Computed values

* wurtzite AlN, Be atom occupying an Al lattice site adjacent to a Li atom occupying an Al lattice site, charge -1, spin 1, about C1 symmetry, nucleus: Al with 4 N at 1.87 to 1.91 Å, 4.58 Å from the atom with the most spin: HSE06 (remark: the isotropic part lacks core polarization) ²⁷Al principal hyperfine constant A_ii (smallest in magnitude) -12.0 MHz, intermediate-magnitude principal component of A(²⁷Al) -13.3 MHz, largest-magnitude principal value of the ²⁷Al hyperfine tensor -13.6 MHz
* sapphire (Al2O3), Ru in an interstitial position, charge +3, spin 1/2, about C1 symmetry, nucleus: Al with 6 O at 1.85 to 1.99 Å, 3.37 Å from the atom with the most spin, the lower in isotropic coupling's size of 2 such: HSE06 (remark: the isotropic part lacks core polarization) ²⁷Al principal hyperfine constant A_ii (smallest in magnitude) 6.59 MHz, intermediate-magnitude principal component of A(²⁷Al) 6.79 MHz, largest-magnitude principal value of the ²⁷Al hyperfine tensor 10.4 MHz
* HfZrO4 (hafnium zirconium oxide) in Pc, #7, Al atom occupying a Hf lattice site adjacent to a Ti atom occupying a Hf lattice site, polar orthorhombic phase, Hf and Zr in alternate (001) planes, charge -2, spin 1/2, about C1 symmetry, nucleus: Al with 6 O at 1.89 to 2.10 Å, part of the defect, 3.61 Å from the atom with the most spin: HSE06 (remark: the isotropic part lacks core polarization) ²⁷Al principal hyperfine constant A_ii (smallest in magnitude) -0.03 MHz, intermediate-magnitude principal component of A(²⁷Al) -0.09 MHz, largest-magnitude principal value of the ²⁷Al hyperfine tensor 1.30 MHz
* low quartz (SiO2), Al atom occupying a Si lattice site adjacent to Li in an interstitial position, charge +1, spin 1/2, about C1 symmetry, nucleus: Al with 4 O at 1.67 to 1.82 Å and 1 Li at 2.58 Å, part of the defect, 1.82 Å from the atom with the most spin: HSE06 (remark: HSE06, which gave the structure, may spread the hole too far; the isotropic part lacks core polarization) ²⁷Al principal hyperfine constant A_ii (smallest in magnitude) -21.5 MHz, intermediate-magnitude principal component of A(²⁷Al) -24.8 MHz, largest-magnitude principal value of the ²⁷Al hyperfine tensor -25.6 MHz